Simulation summary

With r2SCAN+rVV10, we obtain for Ba3In2P4 [C2/c] (at 600 K) a phonon thermal conductivity along the a axis of 0.88 W/(m·K), a lattice thermal conductivity along the b axis of 0.88 W/(m·K) and a c-axis phonon thermal conductivity k_ph of 0.76 W/(m·K).
Calculations on HoMgIn [P-62m] with HSE yield a Seebeck coefficient S_a of the undoped material at 300 K of -5 uV/K, a Seebeck coefficient S_a of the undoped material at 600 K of -9 uV/K, a Seebeck coefficient S_a of the undoped material at 900 K of -14 uV/K, a thermopower S (undoped, c direction, 300 K) of -17 uV/K, a thermopower S (undoped, c direction, 600 K) of -32 uV/K and a thermopower S (undoped, c direction, 900 K) of -37 uV/K.